Calculated properties

Q: What does DD-PBE0 on HSE06 geometries give for an osmium atom occupying a silicon lattice site in quartz (SiO2) (space group P3_221) (charge +2, spin 1, about C2 symmetry, nucleus: Si with 4 O at 1.58 to 1.74 Å, 3.25 Å from the atom with the most spin, mean of 2 alike) (remark: the ground state is unsure; the isotropic part lacks core polarization)?
A: The isotropic part of the ²⁹Si hyperfine tensor is -4.26 MHz and the ²⁹Si anisotropic hyperfine parameter b (with A∥ = a + 2b) is -0.99 MHz.

Task: estimate the PBEsol (partly with r2SCAN force constants) + T-matrix and Boltzmann transport result for a substitutional tellurium atom in Ge (neutral, 1e20 defects/cm³) (remark: the same calculation in r2SCAN missed its lab check; from a small supercell, whose images affect the defect strongly; the host's gap nearly or wholly closes in this functional; the force constants are rough).
Answer: LTC at room temperature with a 20 nm boundary MFP 5.96 W/mK, LTC at room temperature with a 100 nm boundary MFP 11.1 W/mK and LTC at room temperature with a 1000 nm boundary MFP 18.8 W/mK

Task: estimate the PBEsol ΔSCF on r2SCAN+rVV10 geometries result for a Ru atom (bonded to 6 C, and to 4 Rh of the surface) of intact adsorbed RuCp2 on clean Rh(111) (coverage 1.01 per nm²) (remark: not checked against measurements; partly dissociated, with a bond stretched by over 18%; at best metastable, as a reacted form is lower; less sure for a transition metal in a compound).
Answer: core-level Ru 3d5/2 binding-energy shift (relative to Ru bonded to 10 C in gaseous RuCp2, after adding the adsorbate-free surface's work function) -0.68 eV

Q: What does LC-ωPBE-D3(BJ)/SMD//B3LYP-D4 give for the cleavage of the Ti-N bond by aqueous F⁻ in the TiF3-NHTi(OH)3 cluster model of an oxidized Ti nitride surface (3 further explicit waters, etchant at 1 mol/L, a path on which the metal first binds the new group) (remark: this method missed its lab check; no saddle was found, so a constrained structure stands in for it; includes the metal's uptake of water; the metal may hold too few waters; forms with a further bridge, which can be much lower, were left out)?
A: The ΔG(isolated reactants → transition state 2) for cleavage of the Ti–N bond at 25 °C is -64.9 kJ mol⁻¹.

Task: estimate the ωB97X-D3(BJ) result for gaseous Re(HCOO)F5.
Answer: dipole moment 4.72 D

Task: estimate the DFT-HSE06 result for the calcium–tin complex (Ca_{Ga}–Sn_{Ga}) in Ga1 N1 (charge +1, spin 1/2, about C1 symmetry, nucleus: Ga with 4 N at 1.92 to 1.95 Å, 1.95 Å from the atom with the most spin).
Answer: e²qQ/h for ⁶⁹Ga 20.3 MHz, electric field gradient asymmetry parameter 0.44, Voronoi spin population of the atom -0.008 electrons, s contribution to the site's PAW-sphere spin magnetisation -0.006 electrons, p contribution to the site's PAW-sphere spin magnetisation -0.012 electrons and d-orbital spin population in the atom's PAW sphere 0.008 electrons

Q: What does r2SCAN ΔSCF give for the nearest metal to an H on metal at an O vacancy holding one H (charge -1; with two electrons trapped on metals) in amorphous In-Ga-Zn-O (In:Ga:Zn = 1:2:1) (remark: not checked against measurements; a learned potential made the glass; some sites may ionize in a larger cell; some sites aren't minima in HSE06; some sites include a lasting rearrangement of the glass; most sites are probably less stable than at charge +1)?
A: The Ga 2p binding energy shift scatter (1σ, 15 sites where the selected atom is Ga) is 0.27 eV.

Task: estimate the DFT-r2SCAN result for a boron atom occupying a carbon lattice site in 4H-SiC (space group P6_3mc) (4H polytype, charge 0, nearly C3v symmetry).
Answer: average B–Si bond length (4 bonds of the defect B, 96-site supercell, single k-point) 1.941 Å and total spin magnetic moment 1 Bohr magnetons

Q: What does ωB97M-V/C-PCM//B3LYP-D4 give for the aqueous cleavage of the Si-O bond of Si(OH)3-OAl(OH)3⁻ (a cluster model of a silicate of Al) by water (helped by H3PO4) (3 further explicit waters, etchant at 1 mol/L, an alternative to the lowest path found, associative path) (remark: this method missed its lab check; the metal has fewer neighbors than in many solids, so may react far more easily than its film; the metal may hold too few waters; forms with a further bridge, which can be much lower, were left out)?
A: The Δ‡G at 25 °C (greatest increase from the reactants or any preceding local minimum) is 81.7 kJ mol⁻¹.

Q: What does r2SCAN+rVV10 give for the Ta/o-Hf0.5Zr0.5O2/Ta stack in short circuit ((001)-oriented Pca2_1 film, (110)-oriented metal) (8 cation planes thick, ordered alloy, bcc Ta strained to fit the film, abrupt single-domain model, polarization counted from cubic fluorite, polarized from bottom to top, with one O moved from the film's outermost layer into the electrode at the bottom interface, one per 79 Å², neutral cell, planes counted from the interface that the polarization points away from) (remark: not checked against measurements)?
A: The cation–anion polar displacement along the film normal in cation plane 2 is 0.33 Å, the cation–anion polar displacement along the film normal in cation plane 3 is 0.32 Å, the cation–anion polar displacement along the film normal in cation plane 4 is 0.32 Å, the cation–anion polar displacement along the film normal in cation plane 5 is 0.32 Å, the cation–anion polar displacement along the film normal in cation plane 6 is 0.33 Å and the cation–anion polar displacement along the film normal in cation plane 7 is 0.33 Å.

Q: What does optB88-vdW//rev-vdW-DF2 give for the reaction AlH2(Cp)* → AlH2* + (Cp)* on Al/Cu-terminated η2-CuAl(001) (axes b < c < a) (remark: the same calculation in rev-vdW-DF2 missed its lab check; the saddle has no imaginary mode on a rigid slab)?
A: The forward activation barrier from the adsorbed reactant is 0.47 eV and the E_TS relative to the gas-phase reactant is -1.72 eV.

Q: What does r2SCAN+rVV10//rev-vdW-DF2 give for the dissociation of adsorbed Al(C2H5)3 into adsorbed Al(C2H5)2 and C2H5 on the Al/Sc-terminated Al3Sc(111) surface bearing 3.4 N(CH3)2 per nm² (1.16 nm² cell) (remark: the same calculation in rev-vdW-DF2 missed its lab check on clean surfaces' barriers; the layer rearranges into a higher form than its reference, and a lower one may exist; it binds differently on the clean surface)?
A: The ΔE_a,app (covered − clean), with gas-phase reference states is 1.41 eV.

Task: estimate the r2SCAN on HSE06 geometries result for the chlorine–magnesium complex (Cl_{O}–Mg_{Zr}) in monoclinic ZrO2 (space group P2_1/c) (charge 0, spin 1/2, on the O site with 3 Zr at a mean 2.09 Å, about C1 symmetry, nucleus: Mg with 5 O at 1.95 to 2.45 Å and 1 Cl at 2.34 Å, part of the defect, 2.33 Å from the atom with the most spin) (remark: this charge is never the stable one; the isotropic part lacks core polarization).
Answer: isotropic hyperfine constant a(²⁵Mg) 1.06 MHz and b(²⁵Mg) = (A∥ − a)/2 -0.20 MHz

Task: estimate the binary-encounter-Bethe (BEB) theory on G0W0 levels//ωB97X-D3(BJ) result for gaseous AlMe2(NEt2) (name: (diethylamido)dimethylaluminium) (remark: not checked against measurements).
Answer: Maxwellian electron-impact ionization rate coefficient at T_e = 2 eV 6.7e-16 m³/s, Maxwellian electron-impact ionization rate coefficient at T_e = 3 eV 5.2e-15 m³/s, Maxwellian electron-impact ionization rate coefficient at T_e = 5 eV 3.3e-14 m³/s and Maxwellian electron-impact ionization rate coefficient at T_e = 10 eV 1.7e-13 m³/s

Q: What does HISS give for an O vacancy in amorphous In-W oxide (In:W = 5:1) (remark: a learned potential made the glass; not checked against measurements; single trapped electrons weren't searched, and may be lower in hybrids; leaves out sites that trap nothing; at some sites another trap is over 1 eV lower)?
A: The site-to-site standard deviation of the +2/0 thermodynamic transition level is 0.52 eV, the site-to-site variation (standard deviation) of the +2/0 level, after any energetically favorable hop at each charge is 0.50 eV and the σ[ε(+2/0)] over sites, both charges kept on one site is 0.50 eV.

Q: What does harmonic transition-state theory on RPBE//rev-vdW-DF2 give for the reaction Sc(CH3NCH2)* → Sc* + CH3NCH2* on Sc/Si-terminated ScSi(010) (axes c < a < b)?
A: The log10(k_1/s⁻¹), forward step, T = 200 °C is -4.6, the log10(k_1/s⁻¹), forward step, T = 300 °C is -1.4, the log10(k_1/s⁻¹), forward step, T = 400 °C is 0.8 and the log10 of the site-normalized backward rate constant in s⁻¹ at unit coverages, 300 °C is 10.2.

Task: estimate the DFT-PBEsol result for a kink in the [1-10]-oriented step on the (110) surface of Cu (space group Fm-3m) (unreconstructed, from the vicinal (10 11 -2) surface with kinks 10.1 Å apart and terraces 9.4 Å wide, mean over the Cu atoms with 7 neighbours within 3.03 Å).
Answer: z − z_bulk (z along the outward normal of the vicinal surface) -0.10 Å, mean signed deviation of bond lengths from their bulk values -1.8 % and mean energy of the filled d states (E_F set to zero) -2.40 eV

Q: What does G0W0@ωB97X-D3(BJ)//ωB97X-D3(BJ) give for gaseous ReCl4 (name: rhenium tetrachloride) (remark: not checked against measurements)?
A: The binding energy of occupied level 1, counted from the highest, with levels of like energy grouped is 8.8 eV, the binding energy of occupied level 2, counted from the highest, with levels of like energy grouped is 9.5 eV, the binding energy of occupied level 3, counted from the highest, with levels of like energy grouped is 9.7 eV, the binding energy of occupied level 4, counted from the highest, with levels of like energy grouped is 11.7 eV, the binding energy of occupied level 5, counted from the highest, with levels of like energy grouped is 12.0 eV and the binding energy of occupied level 6, counted from the highest, with levels of like energy grouped is 12.3 eV.

Q: What does rev-vdW-DF2 give for the ligand-elimination step Ni(CH2CHCH2)* + O* → Ni* + CH2CHCH2O* on Ni(111) (remark: this method puts whole depositions too far uphill)?
A: The ΔE_rxn (species adsorbed separately) is 0.80 eV.

Task: estimate the PBE0-D3(BJ) on r2SCAN+rVV10 geometries result for one Ar atom in amorphous SiOₓ with x = 1.5 (modelled as Si44O66) (at one cell's bottleneck, in a ring of 6 Si and 6 O atoms, centred 1.95 Å from the nearest atom of the undisturbed glass, closest contact Ar to O 2.48 Å) (remark: not checked against measurements; the glass is a bond-switching model).
Answer: E_a for permeation (highest transition state on the easiest route through the glass vs. the free gas) 2.19 eV and overall diffusion barrier along the optimal minimum-energy path (MEP) through the glass, referenced to the lowest-energy site 2.46 eV

Task: estimate the PBEsol on HSE06 geometries result for the fluorine–niobium complex (F_{O}–Nb_{Hf}) in monoclinic HfO2 (space group P2_1/c) (charge +1, spin 1/2, on the O site with 3 Hf at a mean 2.08 Å, about C1 symmetry, nucleus: Hf with 7 O at 2.04 to 2.28 Å, 3.47 Å from the atom with the most spin).
Answer: Voronoi spin population of the atom 0.006 electrons

Task: estimate the RPBE//r2SCAN+rVV10 result for the reaction Zr(NMe2)2* + F* + HNMe2(g) → Zr(NMe2)3* + HF(g) at a top Zr atom (originally bonded to 6 F) on β-ZrF4(-111) (1.80 nm² cell) (remark: not checked against measurements; a state may be metastable).
Answer: reaction energy of the ligand's uptake 1.51 eV

Q: What does rev-vdW-DF2 give for the reaction Ni(acac)2* → Ni(acac)* + acac* on Ni/Si-terminated NiSi(010) (axes b < a < c) (acac: acetylacetonate) (remark: this method missed its lab check; the surface itself rearranges; the barrier may be far too high, as the path may not begin at the reactant's lowest pose)?
A: The forward activation barrier from the adsorbed reactant is 0.51 eV and the E_TS relative to the gas-phase reactant is -3.25 eV.

Task: estimate the r2SCAN ΔSCF result for the beryllium–nitrogen complex (Be_{B}–N_{B}) in h-BN (at the measured lattice, charge -1, atom: Be with 3 N at 1.54 to 1.56 Å, part of the defect) (remark: such values missed their lab check, which had only other elements; functionals differ on Be's initial-state shifts).
Answer: Be 1s BE shift due to initial-state effects, relative to the Be-on-B defect at q = -1 0.25 eV and final-state contribution to the Be 1s core-level shift relative to Be on the B site in charge state -1 -0.04 eV